First-principles data

| compound | symmetry | system | method | theoretical band gap [eV] |
|---|---|---|---|---|
| trigonal ordered Sn0.5Ge0.25Si0.25(10-10) surface | P-3m1 | hydrogen-terminated film, 3.7 Å thick | DFT-HSE06 | 1.01 |
| ZrSnS3Se | Pmn21 | - | HISS+SOC | 1.12 |
| tetragonal PdZr2Sb3 | P-4m2 | - | DFT-HSE06 | 0.00 |
| RhNiP | P-62m | (10-10) surface, 20.4 Å film | DFT-HSE06 | 0.00 |
| monoclinic Cd3Pb4Te2SSe4 | Cm | - | DFT-HSE06 | 0.65 |
| monoclinic Al6Cu2AgNi(010) surface | Cm | 8.2 Å thick | DFT (LDA) | 0.00 |
| tetragonal GaZn2AgS4 | I-42m | - | r2SCAN+D4 | 1.97 |
| Ti13Ni2 | P-1 | (110) surface, 8.3 Å film | r2SCAN+rVV10 | 0.00 |
| monoclinic ordered WSSe0.5Te0.5 | Cm | two-dimensional structure, 2L | HSE06+D3 | 1.29 |
| orthorhombic Pd5Co(100) surface | Cmmm | 5.7 Å thick | HSE03 | 0.00 |
| orthorhombic Gd2B3C2 | Cmmm | - | DFT-r2SCAN | 0.00 |
| Sn2SrGe2 | - | (11-20)-cut slab, thickness ≈ 10 Å, indices referred to the ordered cell | DFT-r2SCAN | 0.00 |
| triclinic RhCo2W3 | P-1 | - | DFT-HSE06 | 0.00 |
| Cu2HgGeSSe3 | Cm | (010) surface, 16.1 Å film | DFT-HSE06 | 1.15 |
| tetragonal Bi2RhCa(100) surface | P4/nmm | 9.0 Å thick | DFT-HSE06 | 0.00 |
| rhombohedral Hf4C3(10-11) surface | R-3m | 8.5 Å thick | DFT-PBEsol | 0.00 |
| Rh2Ir3Pt3 | C222 | - | DFT-HSE06 | 0.00 |
| orthorhombic VTi2HfO8 | Immm | - | DFT-HSE06 | 2.17 |
| monoclinic ordered Cu2MgSi0.5Ge0.5Se3.5S0.5 | Pm | - | DFT-r2SCAN | 0.73 |
| HT-PtTiGe(010) surface | Pnma | 5.8 Å thick | DFT-HSE06 | 0.00 |
| trigonal Bi2CaO6 | P-31m | - | evGW0@r2SCAN | 3.15 |
| monoclinic ordered SnS0.5Se1.5 | Cm | - | DFT (LDA) | 0.66 |
| SnSiO4 | P63mc | - | DFT-HSE06 | 5.02 |
| orthorhombic PdNaKAs2 | Cmcm | - | GW (G0W0@r2SCAN) | 0.95 |
| In3NP2 | Cmc21 | (110) surface, 7.7 Å film | DFT-r2SCAN | 1.37 |
| ScNb2B4 | Immm | (010) surface, 5.0 Å film | DFT-HSE06 | 0.00 |
| trigonal Sn2AgAuCo(11-20) surface | P3m1 | 4.3 Å thick | HSE03 | 0.00 |
| orthorhombic ordered Mg0.5Cd0.5S(010) surface | Pmc21 | 14.1 Å thick | DFT-HSE06 | 3.29 |
| cubic AgCo4Se8(001) surface | F-43m | 10.0 Å thick | HSE12 | 0.00 |
| K2PdS2 | Cmc21 | (010) surface, 5.7 Å film | PBEsol+DMFT | 1.57 |
| orthorhombic LaLiGe2(001) surface | Pnma | 21.5 Å thick | DFT-PBEsol | 0.00 |
| monoclinic PbGeSe2 | Cm | - | rev-vdW-DF2 | 0.33 |